Calculated properties

compound, symmetry, case, theory, remark, result
a-Na2Si2O5, -, "reaction Si-O + HF → Si-F + H-O of one molecule with one Si-O bond, for one 1.64 Å bond taken as typical, leaving O linking 2 Si at 130°, attacked Si 4-fold coordinated by O, before uptake of the gas molecule", r2SCAN+rVV10, a learned potential made the glass, Bader atomic charge Q of the attacked silicon centre 3.23 e; AIM charge on the departing oxygen atom -1.65 e
gas-phase reaction Si(CH3)4 + N2H4 → Si(CH3)3(NHNH2) + CH4, -, -, ωB97X-D3(BJ), -, change in entropy from reactants to products at 298 K and 1 bar 4.4 J/(mol K); zero-point energy correction to the reaction enthalpy -5.1 kJ mol⁻¹
otherwise clean Ge(001)-2×1, -, "reaction C3H7* → H* + C3H6(g) (β-hydride elimination; the group's β H atom goes to a surface Ge atom that is two bonds from its site) at the two atoms of one dimer (Ge-C3H7 and Ge-H), 2.56 nm² cell", rev-vdW-DF2//r2SCAN+rVV10, not checked against measurements, E_rxn to fully separated products 1.68 eV; reaction energy with products still adsorbed 1.04 eV; energy cost of desorbing the gaseous product from the surface 0.63 eV
Al3Ni2, P-3m1, "unsupported 2.84-nm-thick nanosheet with (10-10) faces, made, thickness 25 atomic layers, two Al-terminated surfaces, T = 300 K, I ∥ [0001]", PBEsol on rescaled r2SCAN geometries, not checked against measurements, ballistic-limit G/W 13.6 G₀/nm; ballistic Landauer conductance per cross-sectional area G/A 0.371 ×10¹⁵ S/m²; bulk-normalized ballistic conductance per area 0.803; conductivity normalised by its bulk value at the same constant τ 0.710
gaseous FeCpCl, -, name: chloro(cyclopentadienyl)iron, CCSD(T)//ωB97X-D3(BJ), not checked against measurements; a ground state's spin is unsure, adiabatic ionization energy 8.45 eV
Ni(111) (clean surface), -, "ordered monolayer of the carboxylic acid C12H24O2 (R-COOH → RCOO* + ½ H2, R = undecyl), 5.5 molecules per square nanometre, with 2 in the computational cell", rev-vdW-DF2, this kind of calculation missed its lab check; such changes were mostly too negative, work function difference (coated minus uncoated) -1.51 eV
second transition state in the aqueous cleavage of the Ge-O bond of Ge(OH)3-OSiH3 (a cluster model of SiGe's oxide) by HF2⁻, -, "6 further explicit waters, etchant at 1 mol/L, associative path; at this point: Ge-O breaks and H transfer", ωB97M-V/SMD//B3LYP-D4, -, bond order (Wiberg) of the Ge–O linkage to the departing fragment 0.16; IAO atomic charge at the Ge centre 1.78 e; IAO partial charge of the leaving oxygen atom -0.89 e
α-Al2O3, R-3c, "Os substitutional on Al (OsAl), charge +1, spin 1, about C1 symmetry, nucleus: O with 3 Al at 1.90 to 2.07 Å and 1 Os at 1.98 Å, 1.98 Å from the atom with the most spin", DD-PBE0 on HSE06 geometries, not fully relaxed, ¹⁷O isotropic hyperfine coupling constant -2.90 MHz; ¹⁷O dipolar hyperfine coupling T (A∥ = a_iso + 2T) 3.72 MHz; Voronoi atomic spin population ρ 0.084 electrons
addition reaction MoO2(acac)2 + HI → MoO(acac)2(OH)I in the gas phase, -, acac: acetylacetonate, transition-state theory with Eckart tunneling on PBE0-D3(BJ)//ωB97X-D3(BJ), not checked against measurements; may be far slower at low pressure, "log10 k at 100 °C (high-pressure limit, k in cm³ molecule⁻¹ s⁻¹) -21.0; log10 k at 200 °C (high-pressure limit, k in cm³ molecule⁻¹ s⁻¹) -19.5; log10 k at 300 °C (high-pressure limit, k in cm³ molecule⁻¹ s⁻¹) -18.6; log10 k at 400 °C (high-pressure limit, k in cm³ molecule⁻¹ s⁻¹) -17.9"
Si-CH3-capped amorphous SiO2 with 4.1 groups per nm², -, "one impact of a neutral 50 eV Ar atom, incident along the normal, on a line that passes 0.98 Å from H 1.2 Å above the top and 1.54 Å from H 1.4 Å above the top, slab at 0 K, at the moment of the greatest force on the projectile", r2SCAN+rVV10 on r2SCAN geometries, "not checked against measurements; one trajectory, not a mean; a learned potential made the glass", potential energy referenced to the undisturbed surface and a distant projectile 10.23 eV
AlN, -, "Zn substitutional on Al adjacent to a S substitutional on N (ZnAl–SN), charge +1, spin 1/2, about Cs symmetry, nucleus: N with 3 Al at 1.85 to 1.89 Å and 1 Zn at 1.91 Å, 3.36 Å from the atom with the most spin, mean of 2 alike", r2SCAN on HSE06 geometries, -, ¹⁴N nuclear quadrupole coupling constant 1.15 MHz; Voronoi atomic spin population ρ 0.063 electrons
CaF2, Fm-3m, "Ta interstitial migration, path: the lowest for long-range travel, charge +2", DFT (r2SCAN), the supercell may bias an open shell's anisotropy; not checked against measurements, "lowest eigenvalue of the saddle-point elastic dipole tensor relative to the orientation-averaged ground state (positive for lattice expansion) 1.4 eV; middle eigenvalue of ΔP = P_saddle − ⟨P_ground state⟩, with ⟨ ⟩ the average over orientations (positive for lattice expansion) 7.1 eV; ΔP_max, largest principal elastic dipole of the transition state after subtracting the orientation-averaged ground-state dipole (positive for dilatation of the crystal) 12.1 eV"